Calculated properties

At the PBEsol level, CsRb2BiF6 in R3 (-0.5% biaxial strain in the (0001) plane) shows a lowest optical phonon at the zone centre (negative if imaginary) of 60.22 cm⁻¹, a mean electronic relative permittivity of 2.274, a long-wavelength refractive index (mean over directions) of 1.508 and a birefringence (extraordinary less ordinary index) of -0.014.
According to MACE-MPA-0 (machine-learned potential), ThCr2Si2-type Co₂SrSi₂ in I4/mmm (+1% biaxial strain in the (001) plane) has a lowest optical phonon at the zone centre (negative if imaginary) of 141.8 cm⁻¹.
At the MACE-MPA-0 (machine-learned potential) level, Ru₂VTa in P4/mmm shows a lowest optical phonon at the zone centre (negative if imaginary) of 69.18 cm⁻¹.
According to PET-OMAD-S (machine-learned potential), CaMgPd2Si2 in P-3m1 has a lowest optical phonon at the zone centre (negative if imaginary) of 99.73 cm⁻¹.
At the MACE-MPA-0 (machine-learned potential) level, PbGaNaO₄ in I4̄ shows a lowest optical phonon at the zone centre (negative if imaginary) of 122.5 cm⁻¹.
According to HSE12, NiCoLaP₂ in I4̄m2 (remark: doubtful: it relaxed to a cell whose proportions differ from the given one's by over 8%) has a lowest optical phonon at the zone centre (negative if imaginary) of 130.6 cm⁻¹.
At the HSE06 level, BaInGa3 in I-4m2 (+3% biaxial strain in the (001) plane) shows a lowest optical phonon at the zone centre (negative if imaginary) of 47.74 cm⁻¹.
According to r2SCAN, Mn₅Si in R32 (remark: doubtful) has a lowest optical phonon at the zone centre (negative if imaginary) of 126.4 cm⁻¹.
At the PBEsol level, cinnabar HgTe (+1.2% shear strain between [11-20] and [0001]) shows a lowest optical phonon at the zone centre (negative if imaginary) of 21.93 cm⁻¹.
At the GFN1-xTB (tight binding) level, CdPd₇ in Fm3̄m (-2.4% uniaxial strain along [110]) shows a lowest optical phonon at the zone centre (negative if imaginary) of 65.05 cm⁻¹.
According to PET-MAD-S 1.6+D3(BJ) (machine-learned potential), ScGe2TaO6 in Amm2 has a lowest optical phonon at the zone centre (negative if imaginary) of 87.42 cm⁻¹.
According to PBEsol, Sn₂InPtBa in Imm2 (-0.8% biaxial strain in the (001) plane) has a lowest optical phonon at the zone centre (negative if imaginary) of 49.51 cm⁻¹.
At the PBEsol level, HgCa₂Si in Fm3̄m shows a lowest optical phonon at the zone centre (negative if imaginary) of 87.84 cm⁻¹.
At the PBEsol level, PtCuAl6 in P4/mmm shows a lowest optical phonon at the zone centre (negative if imaginary) of 65.70 cm⁻¹.
According to PBEsol, ordered Cd₀.₅Zn₀.₅S₀.₅Se₀.₅ in P4̄m2 (on the lattice of MgZnSSe) has a lowest optical phonon at the zone centre (negative if imaginary) of 37.74 cm⁻¹.
At the SevenNet-0 (machine-learned potential) level, BaTeF₆ in Fm3̄m shows a lowest optical phonon at the zone centre (negative if imaginary) of -131.7 cm⁻¹.
At the rigid-ion Morse (force field) level, rock-salt ZnO (+1% uniaxial strain along [001], other dimensions held) shows a lowest optical phonon at the zone centre (negative if imaginary) of 292.8 cm⁻¹.
According to PBEsol, NaNbO3 in P4mm has a lowest optical phonon at the zone centre (negative if imaginary) of -53.28 cm⁻¹.
According to r2SCAN, Ti₄Bi₂O₁₁ in C2/m (+2% biaxial strain in the (001) plane) has a lowest optical phonon at the zone centre (negative if imaginary) of -70.57 cm⁻¹.
According to MACE-MPA-0 (machine-learned potential), Y2LuCrO in P4/mmm (at 15 GPa) has a lowest optical phonon at the zone centre (negative if imaginary) of 84.50 cm⁻¹.
At the r2SCAN level, InTiLa₂O₆ in R3̄ shows a lowest optical phonon at the zone centre (negative if imaginary) of 59.04 cm⁻¹.
At the r2SCAN level, InPt₂Y₂ in Immm shows a lowest optical phonon at the zone centre (negative if imaginary) of 70.79 cm⁻¹.
At the rev-vdW-DF2 level, Al₃N₂P in P3m1 shows a lowest optical phonon at the zone centre (negative if imaginary) of 126.2 cm⁻¹.
According to PBEsol, hexagonal VB₂ (+3% uniaxial strain along [0001], other dimensions held) has a lowest optical phonon at the zone centre (negative if imaginary) of 460.8 cm⁻¹.